DFT results

| Crystal | Space group | Method | Result |
|---|---|---|---|
| Ag$_{2}$In$_{2}$SnS$_{6}$ | C2/m, no. 12 | r²SCAN | Ag 4d orbital occupancy per atom 9.8; band center ε_4d − E$_{VBM}$ of occupied Ag states -3.15 eV; In 5s orbital occupancy per atom 0.9; band center ε_5s − E$_{VBM}$ of occupied In states -6.22 eV; In 5p orbital occupancy per atom 1.5; Sn 5s orbital occupancy per atom 1.2 |
| CrSn$_{3}$Br$_{2}$Cl$_{6}$ | C2/m, no. 12 | r²SCAN+U+rVV10 | magnetic moment 0.0 μ_B/atom |
| NbPSe | Immm, no. 71 | r²SCAN | absorption cross section per unit volume of a small sphere in water from 400 to 700 nm 9.6 μm²/μm³; absorption cross section per unit volume of a small sphere in water from 700 to 1350 nm 4.8 μm²/μm³ |
| BaCaBiBr | R-3m | r²SCAN+rVV10 | avg. Bader charge (Ba) 1.45 e; avg. Bader charge (Ca) 1.38 e; avg. Bader charge (Bi) -2.02 e; avg. Bader charge (Br) -0.82 e |